Computed values

Within HSE06 with spin–orbit coupling, electron carriers in BaYF₅ in C2/c, #15 is found to have a highest power factor over relaxation time (300 K) of 11 ×10¹⁰ W/(m K² s), a highest power factor over relaxation time (600 K) of 21 ×10¹⁰ W/(m K² s) and a highest power factor over relaxation time (900 K) of 27 ×10¹⁰ W/(m K² s).
Electrons in BaYS2F in P4/mmm was studied in r2SCAN with spin–orbit coupling, where its highest power factor over relaxation time (300 K) equals 3.8 ×10¹⁰ W/(m K² s), its highest power factor over relaxation time (600 K) equals 12 ×10¹⁰ W/(m K² s) and its highest power factor over relaxation time (900 K) equals 25 ×10¹⁰ W/(m K² s).
FrCaH₃ in Pm3̄m, #221 was studied in r2SCAN, where its mean on site force constant (Fr) equals 36 N/m, its mean on site force constant (Ca) equals 81 N/m and its mean on site force constant (H) equals 34 N/m.
Within r2SCAN, β-YF3-type YbF₃ (evaluated at temperature T = 300 K) is found to have a lattice thermal conductivity (a) of 5.1 W/(m K), a lattice thermal conductivity (b) of 4.6 W/(m K) and a lattice thermal conductivity (c) of 3.0 W/(m K).
Within r2SCAN+rVV10 and r2SCAN, Ba₂MgZrS₅ in Cmc2₁, #36 is found to have a strongest Raman line of 328 cm-1, a strongest Raman line percent of area of 18, a strongest Raman line efficiency of 430 ×10⁻⁹ per cm per sr, a total Raman efficiency of 2300 ×10⁻⁹ per cm per sr and a mean electronic permittivity of 5.62.
P-type transport in TlPt₂S₃ in P3̄m1, #164 was studied in HSE06 with spin–orbit coupling, where its Seebeck coefficient at 300 K (doping 1e+18 per cm³) equals 563 μV/K, its Seebeck coefficient at 300 K (doping 1e+19 per cm³) equals 367 μV/K, its Seebeck coefficient at 300 K (doping 1e+20 per cm³) equals 186 μV/K and its Seebeck coefficient at 300 K (doping 1e+21 per cm³) equals 74 μV/K.
P-type transport in Al₃O₃N in R3̄m, #166 was studied in HSE06 with spin–orbit coupling, where its Seebeck coefficient at 900 K (doping 1e+18 per cm³) equals 863 μV/K, its Seebeck coefficient at 900 K (doping 1e+19 per cm³) equals 665 μV/K, its Seebeck coefficient at 900 K (doping 1e+20 per cm³) equals 467 μV/K and its Seebeck coefficient at 900 K (doping 1e+21 per cm³) equals 273 μV/K.
P-type transport in calcite-type ZnCO₃ was studied in r2SCAN with spin–orbit coupling, where its Seebeck coefficient at 300 K (doping 1e+18 per cm³) equals 718 μV/K, its Seebeck coefficient at 300 K (doping 1e+19 per cm³) equals 520 μV/K, its Seebeck coefficient at 300 K (doping 1e+20 per cm³) equals 325 μV/K and its Seebeck coefficient at 300 K (doping 1e+21 per cm³) equals 149 μV/K.